A complex of a Ta dopant on a Hf site and a N interstitial in m-HfO2 (charge 0, on the O site with 3 Hf at 2.04 to 2.14 Å) was studied in r2SCAN, where its atoms-in-molecules (AIM) charge of one oxygen atom 1.0 Å from the defect's center equals -0.82 e, its atoms-in-molecules (AIM) charge of one oxygen atom 2.2 Å from the defect's center equals -1.33 e, its atoms-in-molecules (AIM) charge of one oxygen atom 2.3 Å from the defect's center equals -1.25 e, its atoms-in-molecules (AIM) charge of one hafnium atom 2.4 Å from the defect's center equals 2.62 e, its atoms-in-molecules (AIM) charge of one oxygen atom 2.6 Å from the defect's center equals -1.27 e and its atoms-in-molecules (AIM) charge of one oxygen atom 2.7 Å from the defect's center equals -1.32 e.

Within r2SCAN on r2SCAN+rVV10 geometries, a surface O atom (bonded to Si, and to Co of the adsorbate; 0.4 Å below the adsorbate-free surface's top heavy atom) beside the adsorbed product of the step O-H* + Co(iPr-amd)2 → O-Co(iPr-amd)* + HiPr-amd (iPr-amd = N,N'-diisopropylacetamidinato) on α-cristobalite SiO2(101) with 4.9 Q³ silanols/nm² (coverage 0.61 per nm²) (remark: the product may have lower forms) is found to have a Bader effective charge of oxygen in the ground state of -1.48 e and an atoms-in-molecules (AIM) charge on O with the core vacancy present and its charge counted of -0.85 e.

A surface O atom (bonded to 2 Zr, and to Si of the adsorbate; level with the adsorbate-free surface's top heavy atom) beside intact adsorbed SiCl4 on clean monoclinic ZrO2(-111) slab (coverage 0.75 per nm²) was studied in r2SCAN on r2SCAN+rVV10 geometries (remark: at best metastable, as a reacted form is lower), where its Bader effective charge of oxygen in the ground state equals -1.47 e and its atoms-in-molecules (AIM) charge on O with the core vacancy present and its charge counted equals -0.89 e.

Within r2SCAN on r2SCAN+rVV10 geometries, a surface O atom (bonded to H and 2 La, and to C of the adsorbate; 0.3 Å above the adsorbate-free surface's top heavy atom) beside intact adsorbed acetic acid on hydroxylated h-La2O3(0001) with 10.0 OH nm⁻² (coverage 0.83 per nm²) (remark: one of several forms of this termination; the surface is metastable, as it has a lower form; at best metastable, as a reacted form is lower; a bond of the surface opens) is found to have a Bader effective charge of oxygen in the ground state of -1.18 e.